We ran HSE06 + spin-orbit coupling on holes in TiRhBi (space group F-43m) and found that its absolute Seebeck coefficient S(T = 300 K) at doping level N = 1e+18 cm⁻³ is 576 uV/K, its absolute Seebeck coefficient S(T = 300 K) at doping level N = 1e+19 cm⁻³ is 379 uV/K, its absolute Seebeck coefficient S(T = 300 K) at doping level N = 1e+20 cm⁻³ is 194 uV/K and its absolute Seebeck coefficient S(T = 300 K) at doping level N = 1e+21 cm⁻³ is 66 uV/K.
When rhombohedral La6AsO12 (space group R-3, no. 148) is calculated with DFT (r2SCAN), the spin stiffness D is 507 meV Å² and the exchange stiffness A is 0.67 pJ/m.
When monoclinic Au2PtPd2 (space group C2/m, no. 12) is calculated with DFT (r2SCAN), the Pt-site Vzz is 5.51 ×10²¹ V/m² and the ηQ(Pt) is 0.99.
We ran GW (G0W0 from HSE06) on monoclinic Cu3AsSe2S2 (space group C2, no. 5) and found that its computed minimum direct band gap is 0.45 eV.
We ran DFT (r2SCAN) on glassy Sb37S63 and found that its ε(0) is 17.471.
When a substitutional tantalum impurity at the tungsten site in cubic WN2 (space group Fd-3m, no. 227) (in equilibrium with the phases into which the crystal would decompose) is calculated with r2SCAN with HSE06 band edges, the energy of defect formation with the Fermi level at the gap centre is 1.67 eV.
We ran r2SCAN + spin-orbit coupling on hexagonal Al3CrY3Si2 (space group P-62m, no. 189) and found that its Y orbital moment for magnetization along the c axis is -0.002 μB, its Cr orbital moment for magnetization along the c axis is -0.014 μB, its Y orbital moment for magnetization along the b axis is -0.003 μB and its Cr orbital moment for magnetization along the b axis is -0.009 μB.
We ran r2SCAN + spin-orbit coupling on orthorhombic Al2Fe3Mn (space group Cmmm, no. 65) and found that its MAE/V is 0.12 MJ/m³, its E_MCA is 0.014 meV per magnetic atom, its anisotropy field Ba is 0.19 T, its magnetic hardness parameter √(K/(μ₀M_s²)) is 0.24 and its upper bound on (BH)_max is 209 kJ/m³.
We ran r2SCAN+rVV10 on monoclinic U3Ag2S8 (space group C2/m, no. 12) and found that its avg. Bader charge (Ag) is 0.52 e, its avg. Bader charge (U) is 2.14 e and its avg. Bader charge (S) is -0.93 e.
When a hydrogen interstitial in brannerite-type V2ZnO6 (in the growth that favours it most) is calculated with r2SCAN with HSE06 band edges, the energy of defect formation with the Fermi level at the gap centre is -0.13 eV.
When orthorhombic CuSc2Y (space group Pnma, no. 62) is calculated with DFT (r2SCAN), the Néel temperature TN is 101 K, the mean-field transition temperature TMF is 128 K, the paramagnetic Curie–Weiss temperature is 71 K, the spin-wave bandwidth is 147 meV, the maximum spin-wave velocity is 25 km s⁻¹ and the min. magnon speed is 14 km s⁻¹.
When the 197Au Mössbauer resonance in orthorhombic AuPd2Ca3 (space group Cmmm, no. 65) is calculated with DFT (r2SCAN), the Au quadrupole splitting is 0.07 mm/s.
We ran hybrid DFT (HSE06) on a substitutional nitrogen impurity at the sulfur site in orthorhombic InHg2CuS4 (space group Pmn21, no. 31) (site 2a at 0 0.16 0.65) and found that its (-/0) thermodynamic transition level above the valence band edge is 0.24 eV and its (-/0) thermodynamic transition level below the conduction band edge is 0.48 eV.
We ran r2SCAN+U on triclinic Nd2CoS2O14Te2 (space group P-1, no. 2) (at 300 K) and found that its lattice thermal conductivity (kL) is 2.1 W/m·K, its κ_lat without phonon-isotope scattering is 2.1 W/m·K, its polycrystalline lattice thermal conductivity (100 nm grain size) is 1.7 W/m·K, its lattice thermal diffusivity is 1.0 mm²/s and its heat-capacity-weighted anharmonic linewidth (% of frequency) is 2.3.
When Ba3NiIr2O9 (space group P63/mmc) is calculated with r2SCAN+U, the Ni-site Vzz is -0.06 ×10²¹ V/m², the absolute value of eQV_zz/h at the nickel nucleus is 0.245 MHz, the highest pure quadrupole resonance frequency of nickel is 0.123 MHz, the Ir-site Vzz is -4.41 ×10²¹ V/m² and the ηQ(Ir) is 0.00.
We ran r2SCAN with HSE06 band edges on a substitutional tin impurity at the bismuth site in rhombohedral AlBiO3 (in the growth that favours it most) and found that its formation energy in the +1 charge state with the Fermi level at the valence band maximum is -0.49 eV.
When cubic Cr10MoC3 (space group Fm-3m, no. 225) is calculated with r2SCAN + spin-orbit coupling, the MAE/V is 0.24 MJ/m³ and the E_MCA is 0.024 meV per magnetic atom.
When the 197Au Mössbauer resonance in rhombohedral Sn2AuAs (space group R-3m, no. 166) is calculated with DFT (r2SCAN), the Au quadrupole splitting is -0.87 mm/s, the Au-site Vzz is -8.20 ×10²¹ V/m² and the ηQ(Au) is 0.00.
When the 193Ir Mössbauer resonance in monoclinic IrHg2Br8 (space group C2/m, no. 12) is calculated with r2SCAN+rVV10, the Ir quadrupole splitting is -3.23 mm/s, the Ir-site Vzz is -21.0 ×10²¹ V/m² and the ηQ(Ir) is 0.02.
We ran r2SCAN+rVV10 on monoclinic AuCeCsS3 (space group P21/m, no. 11) and found that its absolute value of eQV_zz/h at the gold nucleus is 362 MHz and its highest pure quadrupole resonance frequency of gold is 184 MHz.
We ran r2SCAN+rVV10 on monoclinic AgSbSe2 (space group Cm, no. 8) and found that its luminous transmittance T_lum for a 10 nm thin film is 28 %.
We ran r2SCAN + spin-orbit coupling on p-type transport in orthorhombic GeS2 (remark: The holes are so heavy that they may hop rather than move in bands, which the calculation assumes) and found that its absolute Seebeck coefficient S(T = 300 K) at doping level N = 1e+18 cm⁻³ is 753 uV/K, its absolute Seebeck coefficient S(T = 300 K) at doping level N = 1e+19 cm⁻³ is 554 uV/K, its absolute Seebeck coefficient S(T = 300 K) at doping level N = 1e+20 cm⁻³ is 357 uV/K and its absolute Seebeck coefficient S(T = 300 K) at doping level N = 1e+21 cm⁻³ is 168 uV/K.
When orthorhombic InCu3Y4 (space group Pmm2, no. 25) is calculated with DFT (r2SCAN), the indium site moment is -0.01 μB.
When electrons in ScInSe2 (space group R-3m) is calculated with HSE06 + spin-orbit coupling, the absolute Seebeck coefficient S(T = 300 K) at doping level N = 1e+19 cm⁻³ is -375 uV/K and the absolute Seebeck coefficient S(T = 300 K) at doping level N = 1e+20 cm⁻³ is -187 uV/K.
We ran DFT (r2SCAN) on orthorhombic RuPtO4 (space group Cmmm, no. 65) and found that its min. magnon speed is 3.3 km s⁻¹.
When a random alloy of LaTi0.375Ga0.625O3 (space group Pnma) is calculated with r2SCAN+U, the total spin moment per atom is 0.00 Bohr magnetons per atom.
We ran r2SCAN with HSE06 band edges on F on S's site in La5O2NS4 (space group C2/m) (site 4i at 0.34 0 0.76, in the growth that favours it most) (remark: further charges may be stable) and found that its energy of defect formation with the Fermi level at the gap centre is -0.36 eV.
We ran r2SCAN + spin-orbit coupling on tetragonal MnW2Ti2 (space group I4/mmm, no. 139) and found that its Ti orbital moment for magnetization along the c axis is -0.023 μB, its W orbital moment for magnetization along the c axis is 0.007 μB, its orbital moment per Ti atom (M ∥ a) is -0.030 μB and its orbital moment per W atom (M ∥ a) is -0.001 μB.
We ran DFT (r2SCAN) on tetragonal Ga4Pd3IrY2 (space group P-4m2, no. 115) and found that its Ir-site Vzz is 3.55 ×10²¹ V/m², its ηQ(Ir) is 0.00, its absolute value of eQV_zz/h at the iridium nucleus is 70.0 MHz and its highest pure quadrupole resonance frequency of iridium is 35.0 MHz.
We ran DFT (r2SCAN) on the 193Ir Mössbauer resonance in tetragonal IrFeLaGe2 (space group I-4m2, no. 119) and found that its Ir quadrupole splitting is -0.09 mm/s, its Ir-site Vzz is -0.54 ×10²¹ V/m² and its ηQ(Ir) is 0.44.
We ran r2SCAN + spin-orbit coupling on FeCr2Te4 (space group C2/m) and found that its Fe orbital moment for magnetization along the b axis is 0.111 μB, its Cr orbital moment for magnetization along the b axis is 0.025 μB, its iron orbital moment m_orb for the [1 0 0.59] spin direction is 0.103 μB and its chromium orbital moment m_orb for the [1 0 0.59] spin direction is 0.024 μB.
When tetragonal InZnNi6 (space group P4/mmm, no. 123) is calculated with r2SCAN + spin-orbit coupling, the MAE/V is 0.014 MJ/m³ and the E_MCA is 0.0014 meV per magnetic atom.